Computed values

| Crystal | Case | Theory | Remark | Result |
|---|---|---|---|---|
| Si-Si cleavage reaction between F⁻(aq) and the Si(SiH3)F2-SiH3 cluster model of silicon | 6 further explicit waters, etchant at 1 mol/L, an alternative to the lowest path found, associative path | ωB97M-V/C-PCM//B3LYP-D4 | this method missed its lab check | Gibbs energy barrier at 25 °C (largest rise from the reactants or any minimum reached first) 66.6 kJ/mol |
| OH⁻-induced splitting of the Ta–N bond in the oxidized tantalum nitride surface model TaO(OH)2-NHTaO(OH)2 under aqueous conditions | 3 further explicit waters, etchant at 1 mol/L, hydrolysis | PBE0-D3(BJ)/SMD//B3LYP-D4 | this method missed its lab check; the metal has fewer neighbors than in many solids, so may react far more easily than its film; the metal may hold too few waters; ωB97M-V's barriers on metals are below measured ones; forms with a further bridge, which can be much lower, were left out | Gibbs energy barrier at 25 °C (largest rise from the reactants or any minimum reached first) 37.4 kJ/mol; log10 of the Eyring rate per bond in s⁻¹ (25 °C, 1 mol/L of etchant) 6.2 |
| aqueous Si–Si bond cleavage in Si(SiH3)2F-SiH3 (a cluster model of silicon) by H2O with the assistance of H3PO4 | 3 further explicit waters, etchant at 1 mol/L, associative path | r²SCAN-D4/SMD//B3LYP-D4 | this method missed its lab check | Gibbs energy barrier at 25 °C (largest rise from the reactants or any minimum reached first) 107.8 kJ/mol; log10 of the Eyring rate per bond in s⁻¹ (25 °C, 1 mol/L of etchant) -6.1 |
| aqueous Ge(OH)3-OSiH3 + HF reaction (Ge–O cleavage, SiGe oxide cluster model) | 2 further explicit waters, etchant at 1 mol/L, associative path | ωB97M-V/SMD//B3LYP-D4 | this method missed its lab check | Gibbs energy barrier at 25 °C (largest rise from the reactants or any minimum reached first) 36.0 kJ/mol; log10 of the Eyring rate per bond in s⁻¹ (25 °C, 1 mol/L of etchant) 6.5; log10 of the second-order Eyring rate constant per bond in L mol⁻¹ s⁻¹ (25 °C, dilute limit) 6.5 |
| aqueous SiF3-OSiH3 + NH3 reaction (Si–O cleavage, SiO2 cluster model) | 3 further explicit waters, etchant at 1 mol/L, an alternative to the lowest path found, associative path | ωB97M-V/SMD//B3LYP-D4 | this method missed its lab check; rough, as a constrained structure stands in for a saddle | Gibbs energy barrier at 25 °C (largest rise from the reactants or any minimum reached first) 37.3 kJ/mol |
| the aqueous cleavage of the Ge-Ge bond of Ge(GeH3)(OH)2-GeH3 (a cluster model of germanium) by water | 6 further explicit waters, in pure water, an alternative to the lowest path found, direct path with no adduct | PBE0-D3(BJ)/SMD//B3LYP-D4 | this method missed its lab check; ωB97M-V's barriers for Ge and SiGe are far above those from measured etch rates | Gibbs energy barrier at 25 °C (largest rise from the reactants or any minimum reached first) 130.2 kJ/mol |
| aqueous Zn(OH)(H2O)2-SH + HBr reaction (Zn–S cleavage, ZnS cluster model) | 3 further explicit waters, etchant at 1 mol/L, its parts already together, direct path with no adduct | PBE0-D3(BJ)/SMD//B3LYP-D4 | this method missed its lab check; the metal has fewer neighbors than in many solids, so may react far more easily than its film; the metal may hold too few waters; ωB97M-V's barriers on metals are below measured ones | Gibbs energy barrier at 25 °C (largest rise from the reactants or any minimum reached first, even off the path) 69.6 kJ/mol; log10 of the Eyring rate per bond in s⁻¹ (25 °C, 1 mol/L of preassociated etchant) 0.6 |
| aqueous H2O2 + HF oxidation of the Si–H bond of Si(OH)3-H | 3 further explicit waters, etchant at 1 mol/L, its parts already together, an alternative to the lowest path found, multistep oxidation | ωB97M-V/C-PCM//B3LYP-D4 | this method missed its lab check; a structure keeps a stray imaginary mode; probably too high, as this functional overestimates saddles with a long O-O bond | Gibbs energy barrier at 25 °C (largest rise from the reactants or any minimum reached first) 118.3 kJ/mol |
| the aqueous cleavage of the Sn-O bond of Sn(OH)3-OZn(OH)(H2O)2 (a cluster model of an oxide of In, Ga, Zn or Sn, such as IGZO or ITO) by HF | 3 further explicit waters, etchant at 1 mol/L, an alternative to the lowest path found, a path on which the metal first binds the new group | ωB97M-V/C-PCM//B3LYP-D4 | this method missed its lab check; the metal has fewer neighbors than in many solids, so may react far more easily than its film; the metal may hold too few waters; ωB97M-V's barriers on metals are below measured ones; forms with a further bridge, which can be much lower, were left out | Gibbs energy barrier at 25 °C (largest rise from the reactants or any minimum reached first) 65.2 kJ/mol |
| the aqueous cleavage of the Cd-S bond of Cd(OH)(H2O)2-SH (a cluster model of CdS) by H3PO4 | 3 further explicit waters, etchant at 1 mol/L, direct path with no adduct | PBE0-D3(BJ)/SMD//B3LYP-D4 | this method missed its lab check; the metal has fewer neighbors than in many solids, so may react far more easily than its film; the metal may hold too few waters; ωB97M-V's barriers on metals are below measured ones | Gibbs energy barrier at 25 °C (largest rise from the reactants or any minimum reached first, even off the path) 58.6 kJ/mol; log10 of the Eyring rate per bond in s⁻¹ (25 °C, 1 mol/L of etchant) 2.5 |
| aqueous Sn(OH)3-OSn(OH)3 + HF reaction (Sn–O cleavage, SnO2 cluster model) | 6 further explicit waters, etchant at 1 mol/L, a path on which the metal first binds the new group | LC-ωPBE-D3(BJ)/SMD//B3LYP-D4 | this method missed its lab check; the vibrations don't confirm a saddle; the metal has fewer neighbors than in many solids, so may react far more easily than its film; the metal may hold too few waters; ωB97M-V's barriers on metals are below measured ones; forms with a further bridge, which can be much lower, were left out | Gibbs energy barrier at 25 °C (largest rise from the reactants or any minimum reached first) 55.1 kJ/mol; log10 of the Eyring rate per bond in s⁻¹ (25 °C, 1 mol/L of etchant) 3.1 |
| aqueous reaction Sc(OH)2(H2O)-OSi(OH)3 + HF (Sc–O cleavage, Sc silicate cluster model) | 3 further explicit waters, etchant at 1 mol/L, a path on which the metal first binds the new group | r²SCAN-D4/SMD//B3LYP-D4 | this method missed its lab check; the metal has fewer neighbors than in many solids, so may react far more easily than its film; the metal may hold too few waters; ωB97M-V's barriers on metals are below measured ones; forms with a further bridge, which can be much lower, were left out | Gibbs energy barrier at 25 °C (largest rise from the reactants or any minimum reached first) 47.4 kJ/mol; log10 of the Eyring rate per bond in s⁻¹ (25 °C, 1 mol/L of etchant) 4.5 |
| Si–Si bond cleavage in the silicon cluster model SiF3-SiH3 by HF2⁻ in the presence of NH4⁺ in aqueous solution | 3 further explicit waters, etchant at 1 mol/L, its parts already together, associative path | ωB97M-V/C-PCM//B3LYP-D4 | this method missed its lab check | Gibbs energy barrier at 25 °C (largest rise from the reactants or any minimum reached first) 67.7 kJ/mol; log10 of the Eyring rate per bond in s⁻¹ (25 °C, 1 mol/L of preassociated etchant) 0.9 |
| aqueous oxidation of the Si-Si bond of SiF3-SiF3 (a cluster model of silicon) by peracetic acid | 3 further explicit waters, etchant at 1 mol/L, an alternative to the lowest path found, multistep oxidation | ωB97M-V/C-PCM//B3LYP-D4 | this method missed its lab check | Gibbs energy barrier at 25 °C (largest rise from the reactants or any minimum reached first) 31.4 kJ/mol |
| aqueous oxidation of the Ge-Si bond of Ge(OH)2-Si on an edge of a ten-atom cage cut from silicon and capped with H, as on a (100) face, with Si elsewhere (a cluster model of SiGe) by HO2⁻ | 3 further explicit waters, etchant at 1 mol/L, multistep oxidation | ωB97M-V/C-PCM//B3LYP-D4 | this method missed its lab check; ωB97M-V's barriers for Ge and SiGe are far above those from measured etch rates | Gibbs energy barrier at 25 °C (largest rise from the reactants or any minimum reached first) 23.7 kJ/mol; log10 of the Eyring rate per bond in s⁻¹ (25 °C, 1 mol/L of etchant) 8.6 |
| splitting of the silicon model compound SiH2(OH)-SiH3 at the Si-Si bond by the NH2O⁻ anion in water | 3 further explicit waters, etchant at 1 mol/L, an alternative to the lowest path found, associative path | r²SCAN-D4/SMD//B3LYP-D4 | this method missed its lab check | Gibbs energy barrier at 25 °C (largest rise from the reactants or any minimum reached first) 44.4 kJ/mol |
| HF2⁻-induced splitting of the Si–N bond of the water-solvated silicon nitride cluster SiF3-NHSiH3 | 4 further explicit waters, etchant at 1 mol/L, an alternative to the lowest path found, associative path | r²SCAN-D4/SMD//B3LYP-D4 | this method missed its lab check; ωB97M-V's Si-N barriers are far below those from measured etch rates | Gibbs energy barrier at 25 °C (largest rise from the reactants or any minimum reached first) 30.5 kJ/mol |
| the aqueous cleavage of the Ge-H bond of GeH(SiH3)2-H (a cluster model of SiGe) by NH2O⁻ | 3 further explicit waters, etchant at 1 mol/L, direct path with no adduct | PBE0-D3(BJ)/SMD//B3LYP-D4 | this method missed its lab check; ωB97M-V's barriers for Ge and SiGe are far above those from measured etch rates | Gibbs energy barrier at 25 °C (largest rise from the reactants or any minimum reached first) 124.1 kJ/mol; log10 of the Eyring rate per bond in s⁻¹ (25 °C, 1 mol/L of etchant) -9.0 |
| aqueous-phase oxidation of SiH3-H at the Si-H bond by the ClO⁻ anion | 3 further explicit waters, etchant at 1 mol/L, multistep oxidation | ωB97M-V/C-PCM//B3LYP-D4 | this method missed its lab check; only the oxidant's O transfer was searched, and its Cl transfer may be much faster | Gibbs energy barrier at 25 °C (largest rise from the reactants or any minimum reached first) 90.4 kJ/mol; log10 of the Eyring rate per bond in s⁻¹ (25 °C, 1 mol/L of etchant) -3.1 |
| the aqueous cleavage of the Si-Si bond of SiH2(SiH3)-SiH3 (a cluster model of silicon) by OH⁻ | 6 further explicit waters, etchant at 1 mol/L, associative path | ωB97M-V/C-PCM//B3LYP-D4 | this method missed its lab check | Gibbs energy barrier at 25 °C (largest rise from the reactants or any minimum reached first) 57.8 kJ/mol; log10 of the Eyring rate per bond in s⁻¹ (25 °C, 1 mol/L of etchant) 2.7 |
| cleavage of the Hf–O bond by aqueous HF2⁻ in the HfF3-OHf(OH)3 cluster model of HfO2 | 3 further explicit waters, etchant at 1 mol/L, an alternative to the lowest path found, a path on which the metal first binds the new group | PBE0-D3(BJ)/SMD//B3LYP-D4 | this method missed its lab check; the metal has fewer neighbors than in many solids, so may react far more easily than its film; the metal may hold too few waters; ωB97M-V's barriers on metals are below measured ones; forms with a further bridge, which can be much lower, were left out | Gibbs energy barrier at 25 °C (largest rise from the reactants or any minimum reached first) 60.0 kJ/mol |
| wet-chemical scission of the indium silicate model compound In(OH)2(H2O)–OSi(OH)3 at its In–O linkage by HF combined with H3O⁺ in aqueous medium | 3 further explicit waters, etchant at 1 mol/L, its parts already together, a path on which the metal first binds the new group | ωB97M-V/C-PCM//B3LYP-D4 | this method missed its lab check; the metal has fewer neighbors than in many solids, so may react far more easily than its film; the metal may hold too few waters; ωB97M-V's barriers on metals are below measured ones; forms with a further bridge, which can be much lower, were left out | Gibbs energy barrier at 25 °C (largest rise from the reactants or any minimum reached first) 35.9 kJ/mol; log10 of the Eyring rate per bond in s⁻¹ (25 °C, 1 mol/L of preassociated etchant) 6.5 |
| aqueous Si(OH)2F-OSi(OH)3 + H3PO4 reaction (Si–O cleavage, SiO2 cluster model) | 4 further explicit waters, etchant at 1 mol/L, an alternative to the lowest path found, associative path | LC-ωPBE-D3(BJ)/SMD//B3LYP-D4 | this method missed its lab check | Gibbs energy barrier at 25 °C (largest rise from the reactants or any minimum reached first) 61.8 kJ/mol |
| cleavage of the Si–Ge bond by aqueous HF2⁻ in the Si(SiH3)2(OH)-GeH3 cluster model of SiGe | 3 further explicit waters, etchant at 1 mol/L, associative path | ωB97M-V/C-PCM//B3LYP-D4 | this method missed its lab check; ωB97M-V's barriers for Ge and SiGe are far above those from measured etch rates | Gibbs energy barrier at 25 °C (largest rise from the reactants or any minimum reached first) 47.3 kJ/mol; log10 of the Eyring rate per bond in s⁻¹ (25 °C, 1 mol/L of etchant) 4.5 |